ZnMn3Ba2As4 in C222, #21 | r2SCAN meta-GGA | maximum local magnetic moment: 4.05 μ_B | saturation magnetization: 0.25 T | energy of the lowest non-ferromagnetic order relative to the ferromagnetic state: -342 meV per magnetic atom
IF5 in I4, #79 | HSE06 hybrid DFT | computed E_g^dir: 6.94 eV